DFT-r2SCAN predicts that the (0001) facet of MnSr3N3 (P6_3/m, no. 176) (7.8 Å thick film) (remark: doubtful) has a workfunction of 2.60 eV.